{"compound": "pristine ruthenium (0001) substrate", "system": "C atom (bonded to H, 2 C and Hf, and to Ru of the surface; one of 5 alike) of intact adsorbed HfCp2Me2, at a coverage of 0.99/nm²", "method": "r²SCAN on r²SCAN+rVV10 geometries", "remark": "at best metastable, as a reacted form is lower", "ground-state partial charge on C from Bader analysis [e]": -0.23, "Q_Bader of C (final state, incl. core-hole charge) [e]": -1.23, "change in adsorbate Bader electron population from the ground state to the core-hole state (overestimates electron transfer)": 0.81, "initial-state C 1s CLS range over like atoms (max − min) [eV]": 0.65}
{"compound": "α-cristobalite SiO2(101) with 2.4 OSiMe3 and 2.4 OH per nm²", "system": "C atom (in C5H10O2; bonded to 4 C) of reacted tBuCOOH (turned into C6H13O2 (with CH3 from the slab, on Si)), coverage 0.61 per nm²", "method": "r²SCAN on r²SCAN+rVV10 geometries", "remark": "one of several forms of this termination; other products may be lower", "ground-state partial charge on C from Bader analysis [e]": 0.09, "Q_Bader of C (final state, incl. core-hole charge) [e]": -0.98, "change in adsorbate Bader electron population from the ground state to the core-hole state (overestimates electron transfer)": 0.22}